DFT results

| Formula | Symmetry | Case | Theory | Remark | Result | lab value |
|---|---|---|---|---|---|---|
| cubic PtZn3 | Pm-3m | - | r2SCAN+D3(BJ) | - | average DOS within approximately ±0.4 eV of the Fermi level 0.268 states/eV per atom | - |
| Y4Zn2SnSiN8 | Cm | - | r²SCAN | - | harmonic mean of the directional hole effective masses 2.133 m_e | - |
| triclinic CrV2S4 | P-1 | - | PBEsol+DMFT | - | maximum dynamically screened moment of a d shell in the paramagnetic state 2.849 μ_B; largest equal-time local magnetic moment of any d shell 3.176 μ_B | - |
| cubic BaSrMgIn(110) surface | F-43m | thickness t = 5.8 Å | vdW-DF | - | electron work function 1.37 eV | - |
| cubic NaReF6(001) surface | Fm-3m | thickness t = 4.2 Å | HSE06 | doubtful | CBM depth below vacuum 5.43 eV | - |
| tetragonal Mg6GaSn | P4/mmm | neutral point defect C_i, 32-site supercell | SCAN+rVV10 | - | average DOS within approximately ±0.4 eV of the Fermi level 0.360 states/eV per atom | - |
| orthorhombic Si2GeSn | Ama2 | - | HSE06 | - | calculated electronic band gap 0.00 eV | - |
| tetragonal BaFe2Si2(101) surface | I4/mmm | thickness t = 11.4 Å | BEEF-vdW | - | electron work function 4.16 eV | - |
| wollastonite-type CaGeO3 | - | point defect Fe_Ge (site 3 of 3), substitution level 1/6 | HSE06 | - | substitution energy E_sub 2.13 eV | - |
| tetragonal BaNb7O9 | P4/mmm | point defect Cd_Nb (site 3 of 3), 14.3% Cd doping | AM05 | - | average DOS within approximately ±0.4 eV of the Fermi level 0.341 states/eV per atom | - |
| corundum-type V2O3 | R-3c | Sn substituting for V, 1 in 16 | PBEsol | doubtful: the cells may be in different spin or electronic states, so their differences needn't come from the stated change | substitution energy E_sub 3.95 eV | - |
| karrooite (MgTi2O5) | - | point defect Ir_Mg, substitution level 1/6 | HSE06 | doubtful | calculated largest energy gap near the Fermi level 1.992 eV; net magnetic moment of the simulation cell (spin only) 0.000 μ_B; largest local magnetic moment (spin contribution) 0.000 μ_B | undoped MgTi2O5 (pseudobrookite, Cmcm): band gap 3.4 eV |
| MgTlF3 fluoroperovskite | - | neutral point defect Tl_i, 40-site supercell | HSE06 | doubtful | net magnetic moment of the simulation cell (spin only) 0.000 μ_B; largest local magnetic moment (spin contribution) 0.000 μ_B | - |
| triclinic Cs3KH4S2Se2 | P1 | - | PBE0 | - | absorption edge at α = 10 μm⁻¹ 5.336 eV; optical reflectivity at a wavelength of 589 nm 6.650 %; refractive index at 589 nm 1.695; extinction coefficient k at 589 nm 0.000; refractive index at 193 nm 1.986; extinction coefficient k at 193 nm 0.520 | - |
| rhombohedral Ge4SSeTe2 | R3m | neutral point defect V_Te (site 1 of 2), 32-site supercell, all Δμ = 0 relative to the elemental phases | r²SCAN | doubtful | defect formation energy 1.87 eV | - |
| Y3Zn2Ga4 | C2/m | Zr substituting for Y (site 2 of 2), 1 in 9 | r²SCAN | - | substitution energy E_sub 0.52 eV | - |
| Ir4ZnSn7 | Fd-3m | far pair | optB88-vdW | doubtful: it includes the strain energy of another functional's geometry | pairwise interaction energy ΔE_int (positive = repulsive) 0.045 eV | - |
| aragonite CaCO3(001) surface | Pnma | thickness t = 11.9 Å | MS-PBEl | - | CBM depth below vacuum 0.64 eV | - |
| orthorhombic GaAl3Sb4 | Amm2 | neutral point defect Sb_i, 32-site supercell, all Δμ = 0 relative to the elemental phases | HSE06 | doubtful: it includes the strain energy of another functional's geometry | defect formation energy 3.13 eV | - |
| triclinic CuTa2O6(001) surface | P-1 | thickness t = 11.9 Å | PBEsol | not the ground state | largest local magnetic moment (spin contribution) 0.620 μ_B | - |
| hexagonal Mg3Y3Pt2Al(10-10) surface | P-62m | thickness t = 12.9 Å | r2SCAN+SOC | - | electron work function 3.19 eV | - |
| tetragonal RhCu4Al5(110) surface | P4/m | thickness t = 4.6 Å | MACE-MPA-0 (machine-learned potential) | - | surface energy per unit area 1.41 J/m² | - |
| monoclinic Sn2S3Se | Cm | - | HSE06@PBE | - | calculated electronic band gap 1.79 eV | - |
| ZrRhNiIn | F-43m | Ag substituting for In, 1 in 8 | HSE06 | - | average DOS within approximately ±0.4 eV of the Fermi level 0.586 states/eV per atom | - |
| monoclinic SrBiBS4 | C2/m | - | TASK | doubtful | me* 0.59 m_e | - |
| tetragonal SrIr2SnSb(100) surface | P4/nmm | thickness t = 8.8 Å | r2SCAN+SOC | - | electron work function 3.82 eV | - |
| Zr2MgTi5Ru4 | Imma | far pair | HSE06 | doubtful: it includes the strain energy of another functional's geometry | pairwise interaction energy ΔE_int (positive = repulsive) 0.168 eV | - |
| BaGe2Sb2 | C2/m | - | r²SCAN | - | polycrystalline shear modulus in the Voigt-Reuss-Hill approximation 21.03 GPa; aggregate Young's modulus Y (VRH) 53.43 GPa; VRH Poisson's ratio 0.270; polycrystalline longitudinal elastic wave velocity vl 3.413 km s⁻¹; aggregate shear-wave velocity VS 1.915 km s⁻¹; Debye temperature from elastic wave velocities 203.1 K | - |
| tetragonal TaGeSb(100) surface | P4/nmm | thickness t = 11.1 Å | LDA | - | calculated electronic band gap 0.00 eV | - |
| Ti4SnTe8 | F-43m | (001) surface, 5.6 Å film | HSE06 | doubtful | ionization potential (IP) 5.15 eV | - |
| tetragonal TaPt8(001) surface | I4/mmm | thickness t = 7.8 Å | r2SCAN+SOC | doubtful: it includes the strain energy of another functional's geometry | surface energy per unit area 2.36 J/m² | - |
| NbMoCoAl9 | P312 | Zn substituting for Al (site 3 of 4), 1 in 27 | LDA | doubtful: it includes the strain energy of another functional's geometry | substitution energy E_sub 0.67 eV | - |